HISS predicts that a substitutional cobalt impurity at the aluminum site in alpha-aluminum oxide (R-3c) (N↑ − N↓ equivalent to 3 μB at q = -1 and 2 μB at q = -2) (remark: such values missed their lab check) has a luminescence band width at 0 K for capture of an electron by the defect with charge -1 of 0.73 eV and a full width at half maximum of the emission band at 0 K for hole capture at charge -2 of 0.76 eV.